r²SCAN ΔSCF on r²SCAN+rVV10 geometries gives an N atom (bonded to 2 C and Hf) of intact adsorbed HfCp(NMe2)3 on clean amorphous InGaZnO₄ (coverage 0.86 per nm²) (remark: not checked against measurements; one small patch, and a learned potential made the glass) a core-level N 1s binding-energy shift (relative to N bonded to 2 C and Hf in gaseous HfCp(NMe2)3) of 0.56 eV, an initial-state part of the N 1s shift (relative to N bonded to 2 C and Hf in gaseous HfCp(NMe2)3) of 1.60 eV and a final-state (screening) part of the N 1s shift (relative to N bonded to 2 C and Hf in gaseous HfCp(NMe2)3) of -1.04 eV.

HISS gives the (V_O–V_O) defect complex in monoclinic gallium oxide (on the O site with 3 Ga neighbours at a mean 1.91 Å and the O site with 4 Ga neighbours at a mean 2.01 Å, net spin 1 μB at charge +3 and 0 μB at charge +2, in a metastable form at charge +2) (remark: one charge is never the lowest (negative U); the pair isn't bound at some charges; such values missed their lab check) a relaxation energy (charge +3, from the geometry of charge +2) of 1.50 eV, a Huang Rhys factor (charge +3, from the geometry of charge +2) of 48, an effective phonon energy (charge +3, along the +3/+2 configuration coordinate) of 27 meV, a relaxation energy (charge +2, from the geometry of charge +3) of 1.55 eV, a Huang Rhys factor (charge +2, from the geometry of charge +3) of 60 and an effective phonon energy (charge +2, along the +3/+2 configuration coordinate) of 22 meV.

r²SCAN+rVV10 predicts that tetrakis(dimethylamido)hafnium adsorbed on a full inhibitor layer of acetic acid (bound by AcOH + OH* → C2H3O2* + H2O; 5.4 per nm²) on a-Al₂O₃ with a surface OH coverage of 7.2 per nm² (1.11 nm² cell) (remark: not checked against measurements; one patch of a glass that a learned potential made; the reference layer relaxed to a lower form; the slab has a lower form) has a molecular adsorption energy (negative if bound) of -1.01 eV.

RPBE on r²SCAN geometries gives vacancy-mediated migration of Mo in hexagonal TaSi₂ (tantalum disilicide) (space group P6₂22, no. 180) (on Ta's site, paired with a vacancy of Ta) (remark: the same calculation in r2SCAN missed its lab check; an upper bound; a lower path may be missing) an activation energy of diffusion at a fixed vacancy concentration of 5.29 eV.

r²SCAN+rVV10 gives a polar o-phase (Pca21) ZrO₂ (110) film with 8 layers of metal ions and vacuum on both sides (polar axis c, with 1 HF taken up on each face per 37 Å² cell) (remark: not checked against measurements) a spacing between cation layers 1 and 2 (counted from the surface, mean of both faces) of 1.477 Å, a spacing between cation layers 2 and 3 (counted from the surface, mean of both faces) of 2.119 Å, a spacing between cation layers 3 and 4 (counted from the surface, mean of both faces) of 1.572 Å and a spacing between cation layers 4 and 5 (counted from the surface, mean of both faces) of 2.072 Å.

B2GP-PLYP-D3(BJ)//ωB97X-D3(BJ) predicts that the gas-phase dissociative electron attachment e⁻ + Si(NMe2)2(OMe) → Si(NMe2)2 + OCH3⁻ (remark: not checked against measurements) has a thermochemical threshold energy at 0 K of 1.44 eV.

r²SCAN-D4//PBE0-D3(BJ) gives the gas-phase reaction IrCp(C2Me2)(CO) → IrCp(CO) + butyne (C2Me2: 2-butyne, butyne: 2-butyne) (remark: not checked against measurements; a ground state's spin is unsure) a bond dissociation enthalpy at 298 K of 236.9 kJ/mol.

DD-r²SCAN gives Pt on Si's site next to Zn on Si's site in diamond cubic Si (space group Fd-3m) (net spin 0 μB at charge 0 and 1 μB at charge -1) (remark: such values missed their lab check) an emission width at 0 K (electron capture at charge 0) of 0.08 eV and an emission width at 0 K (hole capture at charge -1) of 0.09 eV.

collision-limit rate theory on ωB97M-V//ωB97X-D3(BJ) predicts that the gas-phase reaction MoOCl₃ + CH₃OH → MoO(CH₃O)Cl₂ + HCl (remark: this method missed its lab check on rates; no saddle was found, and the real rate may be far lower) has a log10 of an upper bound on the rate constant in cm³ molecule⁻¹ s⁻¹ (100 °C, high-pressure limit) of -10.0, a log10 of an upper bound on the rate constant in cm³ molecule⁻¹ s⁻¹ (200 °C, high-pressure limit) of -10.1, a log10 of an upper bound on the rate constant in cm³ molecule⁻¹ s⁻¹ (300 °C, high-pressure limit) of -10.2 and a log10 of an upper bound on the rate constant in cm³ molecule⁻¹ s⁻¹ (400 °C, high-pressure limit) of -10.2.

PBE0-D3(BJ) predicts that gaseous TaCl3 (remark: a ground state's spin is unsure) has an energy of the triplet relative to the singlet of -4.2 kJ/mol.

RPBE//rev-vdW-DF2 gives the reaction Ru(C2H5)Cp(CO)2* → Ru(C2H5)(CO)2* + (Cp)* on Ru(0001) precovered with 7.5 H per nm² (1.59 nm² cell) (remark: DFT didn't follow the whole path; the clean surface's value is doubtful; it binds differently on the clean surface) an energy of the transition state less that on the clean surface, both relative to the gas of 0.31 eV.

ωB97M(2)//PBE0-D3(BJ) gives the gas-phase reaction Sn(tBu)(NMe2)3 → SnH(NMe2)3 + Me2C=CH2 (remark: not checked against measurements) a reaction enthalpy at 298 K of 91.6 kJ/mol.